DFT results

Formula; Symmetry; Functional; Formation energy per atom [eV/atom]; lab value
BeAl2SnN4; I-42m; r2SCAN meta-GGA; -1.0; -
Y2Ge3; Immm; r2SCAN meta-GGA; -0.8; -
ErMgAg; P-62m; r2SCAN meta-GGA; -0.3; -
HfTi2C2Bi2; R-3m; r2SCAN meta-GGA; -0.7; -
kesterite-type Li2CuPS4; -; r2SCAN meta-GGA; -0.8; -
KZr6AlSi9Te2; P-4m2; r2SCAN+rVV10; -0.8; -
Fe3NiAl4; P4/mmm; r2SCAN meta-GGA; -0.3; -
NaSrCaSiO4F; Ima2; r2SCAN meta-GGA; -3.2; -
BaAu2O2; I4_1/amd; DFT (PBEsol); -1.1; -
InAl2Sb3; Cmc21; r2SCAN+rVV10; -0.2; -
CsSe4S5; P-1; DFT (PBEsol); -0.2; -
Li2MgTi3O8; P2_13; r2SCAN meta-GGA; -3.1; -
ThB2O5; P2_1/c; PBE0; -3.1; -
Pr8O7Br8; P-4m2; r2SCAN+rVV10; -3.0; -
SmGaN; P4/nmm; r2SCAN meta-GGA; -1.1; -
Na2RuO3; C2/c; r2SCAN meta-GGA; -1.6; -
wurtz-stannite Cu2MgSiSe4; -; r2SCAN+rVV10; -0.6; -
TiTa11WSi3B14; Pmmn; r2SCAN meta-GGA; -0.8; -
Sc2InS4; Fd-3m; r2SCAN meta-GGA; -1.7; -
anhydrous lithium hydroxide; P4/nmm; r2SCAN+D4; -1.7; formation enthalpy = -487.2 kJ/mol (tetragonal, 298 K)
CaPdIn2; Cmcm; r2SCAN meta-GGA; -0.7; -
Li7Sr4CuSi4O16; P-4; r2SCAN meta-GGA; -2.8; -
CaY7B16; P6/mmm; r2SCAN meta-GGA; -0.6; -
Nb4Sn2C3; P-3m1; r2SCAN meta-GGA; -0.5; -